Calculated properties

crystal  symmetry  case  theory  calculated band gap [eV]
Be2Pb2P3Sb  C2  on the lattice of Be2Sn2P3Sb  HSE06  0.0